## W2C in P-31m, S substituting for C (site 1 of 2), 1 in 9
r²SCAN results
density of states within about 0.4 eV of the Fermi level: 0.499 states/eV per atom